crystal & system & theory & remark & result \\
\hline
wurtzite AlN with C and O substituting for 4.17% and 4.17% of the anions, respectively & Al$_{48}$C$_{2}$N$_{44}$O$_{2}$ supercell, cell relaxed to zero stress, no domain walls & r²SCAN+rVV10 & - & clamped-ion piezoelectric constant e33 -0.42 C m⁻²; internal-strain term of e33 2.01 C m⁻²; clamped-ion C33 463 GPa \\
Zr-doped wurtzite AlN with Zr on 12.5% of cation sites and charge-compensating vacancies on 4.17% of cation sites & no applied stress, one SQS realization with cell contents Al$_{40}$Zr$_{6}$N$_{48}$, uniformly poled (one domain) & r²SCAN+rVV10 & - & clamped-ion piezoelectric constant e33 -0.42 C m⁻²; internal-strain term of e33 2.74 C m⁻²; clamped-ion C33 423 GPa \\
wurtzite Al0.75Sc0.25N with Zr on 6.25% of the cation sites and compensating vacancies on 2.08% of the cation sites & (0001) film at +3% biaxial strain, one quasi-random Al32Sc12Zr3N48 cell, single domain & r²SCAN+rVV10 & functionals disagree widely & clamped-ion piezoelectric constant e33 -0.19 C m⁻²; internal-strain term of e33 7.13 C m⁻² \\
Sr/Zr co-substituted wurtzite GaN with cation-site fractions of 4.17% Sr and 4.17% Zr & no applied stress, one SQS realization with cell contents Ga$_{44}$Sr$_{2}$Zr$_{2}$N$_{48}$, uniformly poled (one domain) & r²SCAN+rVV10 & - & clamped-ion piezoelectric constant e33 -0.87 C m⁻²; internal-strain term of e33 1.85 C m⁻²; clamped-ion C33 424 GPa \\
wurtzite GaN with Lu on 16.7% of the cation sites & (0001) film at +1% biaxial strain, one quasi-random Ga40Lu8N48 cell, single domain & r²SCAN+rVV10 & - & clamped-ion piezoelectric constant e33 -0.80 C m⁻²; internal-strain term of e33 2.29 C m⁻²; clamped-ion C33 389 GPa \\
Hf$_{0.5}$Zr$_{0.5}$O$_{2}$ (Pca2₁) doped with Ti at 6.25% of the cation sublattice & one Hf$_{15}$Zr$_{15}$Ti$_{2}$O$_{64}$ quasi-random supercell as a single-domain (111) film, equibiaxial strain of -2%, Voigt axes set with 1 on the long axis and 3 on the polarization vector counted from the fluorite structure & r²SCAN+rVV10 & - & clamped-ion piezoelectric constant e33 0.66 C m⁻²; internal-strain term of e33 -2.64 C m⁻²; clamped-ion C33 460 GPa \\
hexagonal wurtzite ZnO with 2.08% anion-site Se doping & Zn$_{48}$O$_{47}$Se supercell, cell relaxed to zero stress, no domain walls & r²SCAN+rVV10 & - & clamped-ion piezoelectric constant e33 -0.68 C m⁻²; internal-strain term of e33 1.99 C m⁻²; clamped-ion C33 308 GPa \\
wurtzite Al$_{0.67}$Sc$_{0.33}$N doped with 16.7% B on the cation sites & (0001) film, +3% biaxial strain, one Al$_{24}$Sc$_{16}$B$_{8}$N$_{48}$ SQS, single-domain & r²SCAN+rVV10 & - & clamped-ion piezoelectric constant e33 -0.29 C m⁻²; internal-strain term of e33 3.38 C m⁻²; clamped-ion C33 370 GPa \\
ZrO$_{2}$ (Pca2₁) doped with Ti at 12.5% of the cation sublattice & one Zr$_{28}$Ti$_{4}$O$_{64}$ quasi-random supercell as a single-domain (001) film, equibiaxial strain of -2%, Voigt axes set with 1 on the long axis and 3 on the polarization vector counted from the fluorite structure & r²SCAN+rVV10 & - & clamped-ion piezoelectric constant e33 0.70 C m⁻²; internal-strain term of e33 -1.86 C m⁻²; clamped-ion C33 436 GPa \\
wurtzite GaN with In on 41.7% of the cation sites & stress-free, one quasi-random Ga28In20N48 cell, single domain & r²SCAN+rVV10 & - & clamped-ion piezoelectric constant e33 -0.84 C m⁻²; internal-strain term of e33 1.86 C m⁻²; clamped-ion C33 391 GPa \\
polar Pca2₁ phase of ZrO$_{2}$ with 3.12 cat.% In and 3.12 cat.% Nb & σ = 0, Zr$_{30}$InNbO$_{64}$ SQS (one configuration), monodomain, direction 1 = longest axis, direction 3 = +P defined from the fluorite structure & r²SCAN+rVV10 & - & clamped-ion piezoelectric constant e33 0.66 C m⁻²; internal-strain term of e33 -2.34 C m⁻²; clamped-ion C33 422 GPa \\
polar orthorhombic (Pca21) ZrO2 with Y on 18.8% of the cation sites and compensating vacancies on 4.69% of the O sites & stress-free, one quasi-random Zr26Y6O61 cell, single domain, axis 1 the long one and 3 along the polarization as counted from fluorite & r²SCAN+rVV10 & the polar phase is strongly distorted; a more distorted form of the stress-free polar phase is lower & clamped-ion piezoelectric constant e33 0.41 C m⁻²; internal-strain term of e33 -0.46 C m⁻²; clamped-ion C33 422 GPa \\